DFT results

β-Ga2O3 (010), clean surface, top Ga atom (originally bonded to 3 O) carrying 2 dmae (the surface has 2 H on its O atoms; dmae = 2-dimethylaminoethoxide), 1.37 nm² supercell by r²SCAN+rVV10 (remark: the surface is metastable, as it has a lower form) => Bader charge of the Ga atom 1.97 e, total Bader charge of the ligands -1.11 e, outward displacement of the Ga atom 0.17 Å, length of the Ga atom's shortest bond to the surface 1.79 Å, number of the Ga atom's remaining bonds to the surface 2